First-principles data

Task: estimate the PBEsol result for HfTi3O8 (I-42m) (remark: doubtful: the cell and its end members may not have kept one structure).
Answer: energy of mixing from HfO2 and TiO2 in the P42/nmc structure -9.887 meV/atom

Q: What does LDA give for a neutral tantalum antisite on the vanadium site (Ta_V) in tantalum niobium vanadium nitride TaNbVN3 (P3m1) (supercell of 24 atoms)?
A: The density of states within about 0.4 eV of the Fermi level is 0.138 states/eV per atom.